{"compound": "Tl2ReTcSe4", "space_group": "R-3", "method": "r2SCAN+rVV10", "formation energy [eV/atom]": -0.50}